First-principles data

Calculations on a Si atom (bonded to 2 O at 1.65 to 1.66 Å and 2 Si at 2.34 to 2.35 Å; 0.6 Å into the Si from the interface) in a stack of SiO2/Si(001) with HSE06 (remark: one small model of the interface) yield a ground-state intrinsic atomic orbital charge q_IAO of Si of 1.08 e.